Calculated properties

HSE06 gives Mo1 O6 Ti1 V2 in R3, No. 146 (-1.2% (11-20) biaxial strain) (remark: doubtful) a largest local spin magnetic moment μ_spin of 2.275 μ_B.
PET-MAD-S 1.6 (machine-learned potential) predicts that Al1 Pt2 Y1 in R-3m, No. 166 has a ΔHf of -1.23 eV atom⁻¹.
PBEsol gives Nb5 Ni1 in Cmmm, No. 65 ((001)-plane biaxial strain: +2%, cell clamped out of plane) a min. optical phonon freq. at Γ (imag. as negative) of 90.71 cm-1.
HSE03 predicts that Al2 In1 N1 Sb2 in Cm, No. 8 has a V/N of 23.1 Å3/atom.
PBEsol gives Bi1 O3 Sb1 in Pna21, No. 33 (-3% axial strain in the [100] direction) a V/N of 16.9 Å3/atom.
r²SCAN gives As4 Ba3 Cu2 Mg2 in P-3m1, No. 164 a min. optical phonon freq. at Γ (imag. as negative) of 47.52 cm-1, a lattice thermal conductivity (κxx + κyy + κzz)/3 at 300 K of 2.608 W/(m·K), a phonon thermal conductivity perpendicular to the c-axis at 300 K of 2.656 W/(m·K), a κL along the c axis at 300 K of 2.511 W/(m·K) and an average lattice thermal conductivity of the isotopically pure crystal at 300 K of 2.636 W/(m·K).
r²SCAN predicts that LaZnAl in P4/nmm has a V/N of 23.5 Å3/atom.
PET-OMat-S (machine-learned potential) gives Co1 Ru1 Y2 Zn1 in Imm2, No. 44 a ΔHf of -0.32 eV atom⁻¹.